Q: What does GAM give for tetragonal Mo4CrSi3 [I4/mcm, tetragonal] (-0.5% (100) biaxial strain)?
A: The mean density of states in a window of roughly ±0.4 eV centred on E_F is 0.720 states/eV per atom.

Task: estimate the HSE result for tetragonal Zr2MnIr2CuAl2 [P-4m2, tetragonal].
Answer: lowest Γ-point phonon frequency excluding acoustic modes (imaginary reported as negative) 96.07 cm^-1

Task: estimate the N12 result for tetragonal Ba2Pb2Sb2O [I4/mmm, tetragonal].
Answer: cell volume per atom 31 Å3/atom

Q: What does GGA-PBEsol give for In6N4PAs [P3m1] (at 4 GPa)?
A: The cell volume per atom is 18 Å3/atom.

Q: What does GGA-PBEsol give for Sc2SbSe [R-3m]?
A: The formation energy is -1.3 eV/atom.

Task: estimate the GGA-PBEsol result for cubic double perovskite barium zinc tungstate (using the Sr2ZnWO6 cell parameters) (remark: doubtful).
Answer: m_h* (harmonic average over directions) 0.747 m0

Task: estimate the r²SCAN result for orthorhombic Au2CdSiSe2Te2 [Fmm2, orthorhombic].
Answer: cell volume per atom 28 Å3/atom

Task: estimate the MGGAC result for MnC2N2S2 [C2/m] (spins up-up-down).
Answer: net magnetization 0.2 μB/atom

Task: estimate the GGA-PBEsol result for rhombohedral LiAg2MoO3F3 [R3, rhombohedral].
Answer: CBM effective mass 2.25 m0

Q: What does LDA give for tetragonal Ca2MoO4 [I4/mmm, tetragonal]?
A: The mean density of states in a window of roughly ±0.2 eV centred on E_F is 0.376 states/eV per atom.

Task: estimate the GGA-PBEsol result for orthorhombic La2YSbAs [Pmc2_1, orthorhombic] (using the La2YSbP cell parameters).
Answer: calculated band-gap energy 0.0 eV

Task: estimate the r²SCAN result for TiNiSi2 [Cmcm].
Answer: cell volume per atom 14 Å3/atom

Q: What does WC give for cubic NbFe2 [Fd-3m, cubic] (using the LuFe2 cell parameters)?
A: The net magnetization is 1.0 μB/atom.

Task: estimate the mBEEF result for monoclinic Na2YScTe4 [P2/m, monoclinic].
Answer: cell volume per atom 30 Å3/atom

Task: estimate the GGA-PBEsol result for tetragonal NbMnNi2 [I4/mmm, tetragonal].
Answer: isotropic aggregate V_P 6.091 km s⁻¹, transverse wave speed c_T in a polycrystalline solid 3.226 km s⁻¹ and θ_D from the mean sound velocity 466.4 K

Q: What does r²SCAN give for antifluorite potassium hexachlorostannate?
A: The arithmetic mean of the Voigt and Reuss shear moduli is 8.70 GPa, the Young's modulus (Voigt–Reuss–Hill average) is 22.25 GPa, the elastic constant C11 is 24.60 GPa, the elastic constant C12 is 12.81 GPa and the elastic constant C44 is 11.29 GPa.